DFT results

An In atom (bonded to 5 O; 3.02 Å from the defect) at an O vacancy (charge 0; the missing O was bonded to 2 In and 1 Ga; nearest metals Ga at 1.1 Å, In at 2.0 Å, In at 3.0 Å, Zn at 3.2 Å and In at 3.6 Å) in amorphous InGaZnO4 (cooled at 270 K/ps) was studied in LAK on r²SCAN geometries (remark: such values missed their lab check, which had only other elements; a learned potential made the glass; includes a lasting rearrangement of the glass), where its ¹¹⁵In quadrupolar coupling constant C_Q equals 118 MHz.